* Sn$_{8}$Ge (space group P1): r2SCAN ΔE$_{f}$ 0.07 eV atom⁻¹
* MgNb$_{3}$O$_{8}$ (space group P2), no spin: r2SCAN ΔE$_{f}$ -2.91 eV atom⁻¹
* NaMgCl$_{3}$ (space group Pnma): r2SCAN ΔE$_{f}$ -2.12 eV atom⁻¹
* Ti8Si (space group I4/mmm): r2SCAN ΔE$_{f}$ -0.16 eV atom⁻¹
* Tl2GaGe3SiBO12 (space group I-4): r2SCAN ΔE$_{f}$ -1.97 eV atom⁻¹
* Ta2V4O9 (space group P-3c1): r2SCAN ΔE$_{f}$ -2.71 eV atom⁻¹
* CaGdTiTaO$_{7}$ (space group Imma): r2SCAN ΔE$_{f}$ -3.46 eV atom⁻¹
* Li$_{2}$GeP$_{2}$ (space group I-42d): r²SCANh ΔE$_{f}$ -0.46 eV atom⁻¹
* Ba$_{2}$OsH$_{6}$ (space group Fm-3m): r2SCAN ΔE$_{f}$ -0.65 eV atom⁻¹
* Ba$_{2}$ZnTeO$_{6}$ (space group R-3m): r²SCAN+rVV10 ΔE$_{f}$ -2.29 eV atom⁻¹
* La$_{3}$MnO$_{7}$ (space group Cmcm): r2SCAN ΔE$_{f}$ -3.07 eV atom⁻¹
* ordered Ga$_{0.5}$Al$_{0.5}$Sb (space group I-42d): r²SCAN+rVV10 ΔE$_{f}$ -0.22 eV atom⁻¹